Compound  Space group  System  Functional  Remark  Result
zinc-blende ZnSe  F-43m  Cu on Zn's site, net spin 1 μB at charge 0 and 0 μB at charge -1  r2SCAN + one-dimensional multiphonon theory with HSE06 coupling  from an extrapolated curve; other routes probably dominate; such values missed their lab check badly, and real capture can be far faster  direct multiphonon hole capture cross-section at 300 K, charge state -1 8.7e-17 cm²
monoclinic ZrO2  P21/c  Pd on Zr's site, net spin 0 μB at charge 0 and 1 μB at charge -1  DFT-HSE06  such values missed their lab check  PL band width W(0 K) for electron capture by the 0 state 0.62 eV
atomic Si adsorbed on Si-terminated Mo3Si(110) precovered with 8.9 C per nm²  -  1.35 nm² cell  RPBE//rev-vdW-DF2  the same calculation in rev-vdW-DF2 missed its lab check on clean surfaces; the surface itself rearranges; the layer rearranges into a higher form than its reference, and a lower one may exist; an adsorbed atom has sunk below the surface; an adsorbed state may be short-lived; may include a further rebuilding of the surface  formation energy relative to SiH4(g) and H2(g) 0.62 eV; coverage-induced change in adsorption energy from the clean surface (positive if weaker) 0.92 eV
reaction ZrCp2Cl2* → ZrCp2Cl* + Cl* on Al-terminated D023-ZrAl3(110)  -  -  harmonic transition-state theory on RPBE//rev-vdW-DF2  the barrier may be too low, as DFT didn't follow the whole path  log10 of the forward rate constant in s⁻¹ at 200 °C 2.8; log10 of the forward rate constant in s⁻¹ at 300 °C 4.4; log10 of the forward rate constant in s⁻¹ at 400 °C 5.5; base-10 logarithm of the per-site reverse rate constant in s⁻¹ at 300 °C and unit coverages 1.8; common logarithm of the reaction probability per molecule striking the surface from the gas at 300 °C -13.3